First-principles data

HSE06+D3 predicts that C6H3F3 [C2/c] (at 2 GPa) has a CBM effective mass of 2.56 m0.
LDA predicts that monoclinic C$_{10}$H$_{24}$N$_{2}$O$_{4}$ [C2/m, #12] has a CBM effective mass of 4.83 m0.
r²SCAN+rVV10 predicts that rhombohedral MgScAlHfO$_{6}$ [R3, #146] (on the lattice of MgAlGaHfO6) (remark: doubtful) has a CBM effective mass of 1.84 m0.
rev-vdW-DF2 predicts that orthorhombic SnSi$_{2}$O$_{6}$ [C222, #21] (-1.2% biaxial strain in the (001) plane) has a CBM effective mass of 0.59 m0.
GFN1-xTB (tight binding) gives rhombohedral B$_{5}$AlN$_{4}$As$_{2}$ [R3, #146] a CBM effective mass of 0.64 m0.
SCAN+rVV10 predicts that CaLiAs [P-6m2] has a CBM effective mass of 0.60 m0.
r2SCAN gives tetragonal CsRb$_{2}$IrO$_{4}$ [I$\bar{4}$m2, #119] a CBM effective mass of 1.38 m0.
AM05 gives P3Cl14Br [I4/m] a CBM effective mass of 0.73 m0.
MS1 predicts that cubic IrBiSe [P2$_{1}$3, #198] (+1.6% uniaxial strain along [111]) has a CBM effective mass of 0.42 m0.
HSE06 predicts that trigonal BaLaO$_{6}$I [P312, #149] has a CBM effective mass of 0.61 m0.
r2SCAN predicts that rhombohedral Mg$_{5}$Zn$_{2}$Se$_{3}$Te$_{4}$ [R3m, #160] has a CBM effective mass of 0.17 m0.
PBEsol+U gives ZnSnAsP [I212121] a CBM effective mass of 0.04 m0.